crystal; space group; case; theory; median free path (heat carriers) [nm]; median speed (heat carriers) [km/s]; median lifetime (heat carriers) [ps]
GeO (germanium monoxide); No. 19; temp. 300 K; r²SCAN; 18; 1.9; 9.4
AlInO3; No. 62; temp. 300 K; r²SCAN; 61; 3.7; 12
BaSrAg2As2; P-3m1; at 300 K; r2SCAN+rVV10; 22; 2.0; 12
ZnMnSn2O6; R3; at 600 K; r2SCAN+U; 21; 3.1; 4.9
tetragonal aluminum sulfide; -; temp. 600 K; r²SCAN; 31; 4.1; 6.3
Hf3CrSe8; No. 166; temp. 300 K; r2SCAN+rVV10; 81; 2.1; 32
pyrochlore Ru2Tm2O7; -; temp. 300 K; r²SCAN; 72; 3.1; 23
CuSbS3; No. 148; temp. 300 K; r2SCAN+rVV10; 120; 3.1; 37
ilmenite-type sodium manganese trichloride; -; temp. 300 K; r2SCAN+U; 11; 2.0; 4.8
Nb2CoBaO8; No. 2; temp. 300 K; r2SCAN+U; 5.1; 2.2; 2.7
HfGeS3; No. 62; temp. 300 K; r2SCAN+rVV10; 22; 1.8; 11
Al2MgGeN4; No. 121; temp. 300 K; r²SCAN; 190; 5.5; 35